Calculated properties

Within LAK with a full core hole on r²SCAN geometries, an O atom (neighbours Ga at 1.83 Å (which has 4 O), Zn at 2.00 Å (4 O), In at 2.05 Å (4 O)) in amorphous InGaZnO4 (defect-free, quenched sample 7, rearranged to a lower form, 1 eV broadening, energy scale calibrated to ZnO's measured peak) (remark: such values missed their lab check; a learned potential made the glass) is found to have a photon energy at which the O K-edge absorption cross section first reaches 0.25 Mb of 531.68 eV, a center of gravity of the O K-edge absorption from 528 to 548 eV of 538.41 eV, an O K-edge XANES peak energy (peak 1 of 3) of 534.3 eV, a position of the 2nd of 3 oxygen K-edge absorption peaks of 536.4 eV and an O K-edge photoabsorption peak location (no. 3 of 3) of 544.9 eV.